Simulation summary

Calculations on the As–Zn complex (As_{N}–Zn_{Ga}) in wurtzite gallium mononitride (q = 0, S = 1/2, approximate Cs symmetry) with PBEsol on HSE06 geometries yield a combined contribution of all arsenic atoms to the net spin magnetisation of 0.39 electrons, a combined contribution of all gallium atoms to the net spin magnetisation of 0.07 electrons, a combined contribution of all nitrogen atoms to the net spin magnetisation of 0.44 electrons and a combined contribution of all zinc atoms to the net spin magnetisation of 0.10 electrons. With r2SCAN on HSE06 geometries, we obtain for the Te–vacancy complex (Te_{As}–Vac_{Ga}) in ZB gallium monoarsenide (q = -1, S = 1/2, approximate Cs symmetry) (remark: sensitive to the k-mesh) a combined contribution of all arsenic atoms to the net spin magnetisation of 0.86 electrons, a combined contribution of all gallium atoms to the net spin magnetisation of 0.13 electrons and a combined contribution of all tellurium atoms to the net spin magnetisation of 0.01 electrons. Calculations on an As substitutional on In in ZB indium monophosphide (net charge +1, spin state S = 1/2, defect symmetry ~Td) with PBEsol on HSE06 geometries yield a combined contribution of all arsenic atoms to the net spin magnetisation of 0.08 electrons, a combined contribution of all indium atoms to the net spin magnetisation of 0.13 electrons and a combined contribution of all phosphorus atoms to the net spin magnetisation of 0.79 electrons.